First-principles data

rev-vdW-DF2 run on BaSr3Ni4Si4 (space group I4mm, No. 107) finished: N(E) within ~0.4 eV of EF = 0.672 states/eV per atom
PBEsol+SOC run on Pr2CoCu3B4 (space group C222) finished: N(E) within ~0.4 eV of EF = 1.592 states/eV per atom, largest local spin magnetic moment μ_spin = 1.734 μ_B, largest magnitude of the atomic orbital moment μL = 1.423 μ_B